Crystal	Symmetry	Method	Bulk elastic modulus [GPa]
ZrMnB4	Pbam	DFT (r2SCAN)	228
InSn3Sb	R3m	r2SCAN+rVV10	45